First-principles data

compound; case; theory; remark; isotropic hyperfine parameter a(⁶⁹Ga) [MHz]; ⁶⁹Ga anisotropic hyperfine parameter b (A∥ = a + 2b) [MHz]
wurtzite gallium(III) nitride; pair made of iron on the gallium site and boron on the gallium site, charge -1, spin 2, about C1 symmetry, nucleus: Ga with 4 N at 1.91 to 1.97 Å, 3.23 Å from the atom with the most spin, mean of 2 alike; DD-PBE0 on HSE06 geometries; the isotropic part lacks core polarization; 8.23; 0.69